Computed values

Task: estimate the HSE result for Au_Hf in monoclinic HfO2 (spin magnetic moments of 0 and 1 μB in charge states -1 and -2, respectively) (remark: such barriers missed their lab check, and real ones can be far lower).
Answer: classical electron capture barrier at charge -1 from the configuration coordinate diagram 0.18 eV and Marcus-theory energy barrier to electron capture, initial charge -1 0.17 eV

Task: estimate the HSE result for Cr_i in diamond cubic Si (spin magnetic moments of 5 and 4 μB in charge states +1 and 0, respectively) (remark: one charge would lose its carrier to a band; depends on the cell's size; such barriers missed their lab check, and real ones can be far lower).
Answer: classical electron capture barrier at charge +1 from the configuration coordinate diagram 0.00 eV and Marcus-theory energy barrier to electron capture, initial charge +1 0.00 eV

Q: What does HSE give for Cd on Ga's site next to a vacancy of N in wurtzite GaN [P63mc] (net spin 0 μB at charge +2 and 1 μB at charge +1) (remark: one charge is never the lowest (negative U); such barriers missed their lab check, and real ones can be far lower)?
A: The classical electron capture barrier at charge +2 from the configuration coordinate diagram is 0.70 eV, the Marcus-theory energy barrier to electron capture, initial charge +2 is 0.82 eV, the hole capture barrier Eb (classical, CCD, initial charge state q = +1) is 0.01 eV and the ΔEb for h⁺ capture (Marcus), initial charge state +1 is 0.01 eV.

Q: What does HISS give for the Vac_N–Ge_Si center in beta-Si3N4 (N site type: 3 × Si at mean 1.73 Å, spin polarization 0 μB at q = +1 and 1 μB at q = 0, metastable minimum used for q = +1) (remark: from an extrapolated curve; such barriers missed their lab check, and real ones can be far lower)?
A: The classical electron capture barrier at charge +1 from the configuration coordinate diagram is 0.60 eV.

Q: What does r²SCAN give for Hg on Si's site in 4H-SiC [P63mc] (on the hexagonal site of Si, net spin 1 μB at charge -1 and 0 μB at charge -2) (remark: such barriers missed their lab check, and real ones can be far lower)?
A: The classical electron capture barrier at charge -1 from the configuration coordinate diagram is 0.93 eV, the Marcus-theory energy barrier to electron capture, initial charge -1 is 1.17 eV and the ΔEb for h⁺ capture (Marcus), initial charge state -2 is 1.08 eV.

Task: estimate the DD-r2SCAN result for As_O in beta-Ga2O3 [C2/m] (oxygen site having 4 gallium neighbours, mean distance 2.01 Å, excess of spin-up over spin-down worth 1 μB at charge +4 and 0 μB at charge +3) (remark: it has rearranged away from the named sites; one charge is never the lowest (negative U); an unsure charge correction; one vibration describes it poorly; such barriers missed their lab check, and real ones can be far lower).
Answer: classical electron capture barrier at charge +4 from the configuration coordinate diagram 1.05 eV and Marcus-theory energy barrier to electron capture, initial charge +4 0.30 eV

Task: estimate the HISS result for Cr_Si in alpha-quartz SiO2 [P3221] (net magnetization 3 μB (q = -1), 4 μB (q = -2), metastable geometry for q = -2) (remark: such barriers missed their lab check, and real ones can be far lower).
Answer: classical electron capture barrier at charge -1 from the configuration coordinate diagram 0.03 eV and Marcus-theory energy barrier to electron capture, initial charge -1 0.03 eV

Task: estimate the HISS result for Hg_Zr in m-ZrO2 (spin magnetic moments of 1 and 0 μB in charge states -3 and -4, respectively) (remark: one charge is never the lowest (negative U); it has rearranged away from the named sites; such barriers missed their lab check, and real ones can be far lower).
Answer: classical electron capture barrier at charge -3 from the configuration coordinate diagram 0.00 eV and Marcus-theory energy barrier to electron capture, initial charge -3 0.00 eV